Simulation summary

crystal; case; functional; remark; top-interface n-type SBH change from its stoichiometric value [eV]
short-circuited RuO₂(100)/Hf₀.₅Zr₀.₅O₂(001)/RuO₂(100) capacitor with a polar Pca2_1 film and O-terminated electrodes; 8 cation planes thick, ordered alloy, rutile RuO2 strained to fit the film, abrupt single-domain model, polarization counted from cubic fluorite, with 1/2 O removed for each outermost cation at its top interface, polarized away from the top interface; RPBE on r2SCAN+rVV10 geometries; "not checked against measurements; sensitive to spin; sensitive to spin in the reference capacitor; the reference film became distorted at an interface"; -1.42
short-circuited TiN(111)/Hf₀.₅Zr₀.₅O₂(001)/TiN(111) capacitor with a polar Pca2_1 film and Ti-terminated electrodes; 8 cation planes thick, ordered alloy, rock-salt TiN strained to fit the film, abrupt single-domain model, polarization counted from cubic fluorite, with W in place of all the outermost cations and 1 O added for each outermost cation at its top interface, polarized away from the top interface; TASK on r2SCAN+rVV10 geometries; "not checked against measurements; the film became distorted at an interface; the reference film became distorted at an interface"; 1.47
short-circuited TiN(111)/HfO₂(001)/TiN(111) capacitor with a polar Pca2_1 film and Ti-terminated electrodes; 8 cation planes thick, rock-salt TiN strained to fit the film, abrupt single-domain model, polarization counted from cubic fluorite, with 1/2 O added for each outermost cation at its top interface, polarized away from the top interface; r2SCAN+rVV10; not checked against measurements; -0.16
a shorted capacitor of polar (Pca21) Hf0.5Zr0.5O2 (111) between Ru(0001) electrodes; 6 cation planes thick, ordered alloy, hcp Ru strained to fit the film, abrupt single-domain model, polarization counted from cubic fluorite, with Zr in place of all the outermost cations at its top interface, polarized toward the top interface; RPBE on r2SCAN+rVV10 geometries; not checked against measurements; 0.08